First-principles data

HfVRu2 (#123), element: V; PBE; principal EFG component Vzz at V -1.04 10²¹ V/m²; field-gradient asymmetry (Vxx − Vyy)/Vzz at the V nucleus 0.00; ⁵¹V NQCC 1.31 MHz; highest pure quadrupole resonance frequency of V-51 0.28 MHz